First-principles data

Calculations on p-type conduction in orthorhombic Sr2LaGaO5 (space group Fmmm, orthorhombic) with HSE06 with spin–orbit coupling yield a Seebeck coefficient at 900 K and a carrier concentration of 1e+18 cm⁻³ of 762 μV/K, a Seebeck coefficient at 900 K and a carrier concentration of 1e+19 cm⁻³ of 564 μV/K, a Seebeck coefficient at 900 K and a carrier concentration of 1e+20 cm⁻³ of 367 μV/K and a Seebeck coefficient at 900 K and a carrier concentration of 1e+21 cm⁻³ of 184 μV/K.
Calculations on p-type conduction in body-centered orthorhombic BeH2 with HSE06 with spin–orbit coupling yield a Seebeck coefficient at 900 K and a carrier concentration of 1e+18 cm⁻³ of 798 μV/K, a Seebeck coefficient at 900 K and a carrier concentration of 1e+19 cm⁻³ of 600 μV/K, a Seebeck coefficient at 900 K and a carrier concentration of 1e+20 cm⁻³ of 402 μV/K and a Seebeck coefficient at 900 K and a carrier concentration of 1e+21 cm⁻³ of 209 μV/K.
Calculations on holes in Cu2MgSiTeSe3 (space group Cm) with r²SCAN with spin–orbit coupling (remark: The undoped crystal's own electrons and holes change the coefficient by 10 μV/K or more up to 10¹⁸ per cm³ at 900 K, and the second set's often at heavier doping and lower temperature too. Those values hang on the gap, and on giving electrons and holes the same relaxation time. r2SCAN usually makes a gap too narrow. HSE06 gives these bands a gap of 1.70 eV) yield a Seebeck coefficient at 900 K and a carrier concentration of 1e+18 cm⁻³ of 714 μV/K, a Seebeck coefficient at 900 K and a carrier concentration of 1e+19 cm⁻³ of 540 μV/K, a Seebeck coefficient at 900 K and a carrier concentration of 1e+20 cm⁻³ of 348 μV/K and a Seebeck coefficient at 900 K and a carrier concentration of 1e+21 cm⁻³ of 176 μV/K.
With HSE06 with spin–orbit coupling, we obtain for free carriers (electrons) in tetragonal Mg4TeSe2S (space group P-4m2, tetragonal) a Seebeck coefficient at 900 K and a carrier concentration of 1e+18 cm⁻³ of -450 μV/K, a Seebeck coefficient at 900 K and a carrier concentration of 1e+19 cm⁻³ of -257 μV/K and a Seebeck coefficient at 900 K and a carrier concentration of 1e+20 cm⁻³ of -105 μV/K.
Calculations on p-type conduction in tetragonal ErBi2O4Br (space group P4/mmm, tetragonal) with HSE yield a Seebeck coefficient at 900 K and a carrier concentration of 1e+18 cm⁻³ of 724 μV/K, a Seebeck coefficient at 900 K and a carrier concentration of 1e+19 cm⁻³ of 526 μV/K, a Seebeck coefficient at 900 K and a carrier concentration of 1e+20 cm⁻³ of 330 μV/K and a Seebeck coefficient at 900 K and a carrier concentration of 1e+21 cm⁻³ of 154 μV/K.
With HSE06 with spin–orbit coupling, we obtain for p-type conduction in rhombohedral Ga7S10 (space group R32, rhombohedral) (remark: The holes are so heavy that they may hop rather than move in bands, which the calculation assumes) a Seebeck coefficient at 900 K and a carrier concentration of 1e+18 cm⁻³ of 805 μV/K, a Seebeck coefficient at 900 K and a carrier concentration of 1e+19 cm⁻³ of 606 μV/K, a Seebeck coefficient at 900 K and a carrier concentration of 1e+20 cm⁻³ of 408 μV/K and a Seebeck coefficient at 900 K and a carrier concentration of 1e+21 cm⁻³ of 209 μV/K.
Calculations on p-type conduction in monoclinic ScAs3O9 (space group Cc, monoclinic) with r²SCAN with spin–orbit coupling (remark: The holes are so heavy that they may hop rather than move in bands, which the calculation assumes) yield a Seebeck coefficient at 900 K and a carrier concentration of 1e+18 cm⁻³ of 796 μV/K, a Seebeck coefficient at 900 K and a carrier concentration of 1e+19 cm⁻³ of 597 μV/K, a Seebeck coefficient at 900 K and a carrier concentration of 1e+20 cm⁻³ of 399 μV/K and a Seebeck coefficient at 900 K and a carrier concentration of 1e+21 cm⁻³ of 198 μV/K.
With r²SCAN with spin–orbit coupling, we obtain for p-type conduction in triclinic BaPd(IO3)4 (space group P1, triclinic) (remark: The holes are so heavy that they may hop rather than move in bands, which the calculation assumes) a Seebeck coefficient at 900 K and a carrier concentration of 1e+18 cm⁻³ of 811 μV/K, a Seebeck coefficient at 900 K and a carrier concentration of 1e+19 cm⁻³ of 612 μV/K, a Seebeck coefficient at 900 K and a carrier concentration of 1e+20 cm⁻³ of 414 μV/K and a Seebeck coefficient at 900 K and a carrier concentration of 1e+21 cm⁻³ of 210 μV/K.
With r²SCAN with spin–orbit coupling, we obtain for p-type conduction in monoclinic SrB2O4 (space group P21/c, monoclinic) (remark: The holes are so heavy that they may hop rather than move in bands, which the calculation assumes) a Seebeck coefficient at 900 K and a carrier concentration of 1e+18 cm⁻³ of 866 μV/K, a Seebeck coefficient at 900 K and a carrier concentration of 1e+19 cm⁻³ of 668 μV/K, a Seebeck coefficient at 900 K and a carrier concentration of 1e+20 cm⁻³ of 470 μV/K and a Seebeck coefficient at 900 K and a carrier concentration of 1e+21 cm⁻³ of 271 μV/K.
With r²SCAN with spin–orbit coupling, we obtain for free carriers (electrons) in cryolite-type K3YF6 (space group P21/c, monoclinic) a Seebeck coefficient at 900 K and a carrier concentration of 1e+18 cm⁻³ of -567 μV/K, a Seebeck coefficient at 900 K and a carrier concentration of 1e+19 cm⁻³ of -370 μV/K and a Seebeck coefficient at 900 K and a carrier concentration of 1e+20 cm⁻³ of -183 μV/K.
With r²SCAN with spin–orbit coupling, we obtain for p-type conduction in monoclinic La3AgO6 (space group P2/m, monoclinic) (remark: The undoped crystal's own electrons and holes change the coefficient by 10 μV/K or more up to 10¹⁸ per cm³ at 900 K, and the second set's often at heavier doping and lower temperature too. Those values hang on the gap, and on giving electrons and holes the same relaxation time. r2SCAN usually makes a gap too narrow. HSE06 gives these bands a gap of 2.47 eV) a Seebeck coefficient at 900 K and a carrier concentration of 1e+18 cm⁻³ of 771 μV/K, a Seebeck coefficient at 900 K and a carrier concentration of 1e+19 cm⁻³ of 615 μV/K, a Seebeck coefficient at 900 K and a carrier concentration of 1e+20 cm⁻³ of 418 μV/K and a Seebeck coefficient at 900 K and a carrier concentration of 1e+21 cm⁻³ of 226 μV/K.
Calculations on holes in bismuthinite (Bi2S3) (space group Pnma) with r²SCAN with spin–orbit coupling (remark: The undoped crystal's own electrons and holes change the coefficient by 10 μV/K or more up to 10¹⁸ per cm³ at 900 K, and the second set's often at heavier doping and lower temperature too. Those values hang on the gap, and on giving electrons and holes the same relaxation time. r2SCAN usually makes a gap too narrow. HSE06 gives these bands a gap of 1.46 eV) yield a Seebeck coefficient at 900 K and a carrier concentration of 1e+18 cm⁻³ of 597 μV/K, a Seebeck coefficient at 900 K and a carrier concentration of 1e+19 cm⁻³ of 560 μV/K, a Seebeck coefficient at 900 K and a carrier concentration of 1e+20 cm⁻³ of 366 μV/K and a Seebeck coefficient at 900 K and a carrier concentration of 1e+21 cm⁻³ of 186 μV/K.